orthorhombic Sc₃AsS (Pnma), (101)-oriented surface
functional: DFT-r2SCAN
remark: on (101), with the saddle 0.94 eV below the gas
DFT-r2SCAN reaction barrier for H₂O dissociation starting from the free molecule and clean surface: 0.00 eV